DFT results

formula	system	method	remark	carbon–hydrogen bond length [angstrom]	length of the C–C bond [angstrom]	height above the topmost non-hydrogen atom of the adsorbate-free surface [angstrom]
a-SiO₂ with OH coverage of 4.1 nm⁻²	C atom (in C4H11OSi; bonded to 3 H and C) of the adsorbed product of the step O-H* + SiMe3(OEt) → O-SiMe2(OEt)* + CH4, adsorbate coverage of 0.69 per nm²	r²SCAN+rVV10	one small patch, and a learned potential made the glass; the surface is metastable, as it has a lower form; the product may have lower forms	1.09	1.51	-0.3